amorphous InGaZnO4, In atom (bonded to 5 O; 3.78 Å from the defect) at an O vacancy with one H 2.6 Å away (charge -1; as H on metal; the missing O was bonded to 1 In, 1 Ga and 1 Zn; the metals nearest to the vacant site are In at 1.5 Å, Ga at 1.6 Å, Ga at 2.6 Å, Ga at 3.5 Å and Ga at 3.6 Å) by LAK on r²SCAN geometries (remark: such values missed their lab check, which had only other elements; a learned potential made the glass; the structure isn't a minimum in HSE06; metals trap two of the electrons, and in HSE06 such forms are almost never as stable as charge +1) → ¹¹⁵In NQCC (C_Q) 245 MHz
amorphous In<sub>2</sub>O<sub>3</sub>, In atom (bonded to 4 O at 2.02 to 2.13 Å), sample 6, generated by quenching, no defect introduced by r²SCAN with semicore states (remark: such values missed their lab check, which had only other elements; a learned potential made the glass) → ¹¹⁵In NQCC (C_Q) 179 MHz
a-In-Ga-O (cation ratio In:Ga = 3:1), In atom (bonded to 6 O; to 7 O without the defect; 2.44 Å from the defect) at an O vacancy holding one H (charge +1; as H on metal; the missing O was bonded to 4 In; nearest metals In at 2.0 Å, In at 2.2 Å, In at 2.4 Å, In at 2.6 Å and In at 3.3 Å) by HSE06 on r²SCAN geometries (remark: such values missed their lab check, which had only other elements; a learned potential made the glass) → ¹¹⁵In NQCC (C_Q) -216 MHz
a-In-Zn-O (cation ratio In:Zn = 1:2), In atom (bonded to 6 O at 2.16 to 2.51 Å), sample 3, generated by quenching, no defect introduced by LAK on r²SCAN geometries (remark: such values missed their lab check, which had only other elements; a learned potential made the glass) → ¹¹⁵In NQCC (C_Q) 166 MHz
amorphous In-Zn oxide (In:Zn = 2:1), In atom (with a share of the trapped electrons; neighbours O at 2.18, 2.21, 2.24 and 2.31 Å; nearest metal In at 2.81 Å; 2.14 Å from the defect) at an O vacancy holding one H (charge -1; as H on metal; the missing O was bonded to 3 In and 1 Zn; nearest metals In at 1.9 Å, In at 2.1 Å, In at 2.6 Å, Zn at 2.7 Å and In at 2.9 Å) by HSE06 on r²SCAN geometries (remark: such values missed their lab check, which had only other elements; a learned potential made the glass; it may ionize in a larger cell; metals trap two of the electrons, and in HSE06 such forms are almost never as stable as charge +1; the sign means little, as η is near 1) → ¹¹⁵In NQCC (C_Q) -118 MHz, asymmetry parameter of the nuclear quadrupole interaction 0.87
amorphous mixed oxide of indium, gallium and zinc in the atomic proportions 1:1:2, In atom (bonded to 5 O; to 6 O without the defect; 3.17 Å from the defect) at interstitial H (charge -1; as H on metal; nearest metals Ga at 1.7 Å, Zn at 2.2 Å, In at 2.2 Å, Zn at 2.8 Å and In at 3.1 Å) by DFT-r2SCAN (remark: such values missed their lab check, which had only other elements; a learned potential made the glass; usually not the lowest form at this charge) → ¹¹⁵In NQCC (C_Q) -311 MHz, asymmetry parameter of the nuclear quadrupole interaction 0.68
amorphous mixed oxide of indium, gallium and zinc in the atomic proportions 1:2:1, In atom (bonded to 5 O at 2.07 to 2.27 Å), sample 5, generated by quenching, no defect introduced by LAK on r²SCAN geometries (remark: such values missed their lab check, which had only other elements; a learned potential made the glass) → ¹¹⁵In NQCC (C_Q) 175 MHz
a-In-Ga-O (cation ratio In:Ga = 1:2), In atom (bonded to 6 O at 2.09 to 2.58 Å), sample 4, generated by quenching, no defect introduced by LAK on r²SCAN geometries (remark: such values missed their lab check, which had only other elements; a learned potential made the glass) → ¹¹⁵In NQCC (C_Q) 294 MHz